We ran LAK on r²SCAN geometries on an In atom (bonded to 5 O at 2.00 to 2.65 Å) in reduced-density amorphous InGaZnO₄ (ρ = 5.24 g cm⁻³) (quenched sample no. 8, free of defects) (remark: such values missed their lab check, which had only other elements; a learned potential made the glass) and found that its C_Q (e²qQ/h) of ¹¹⁵In is -338 MHz.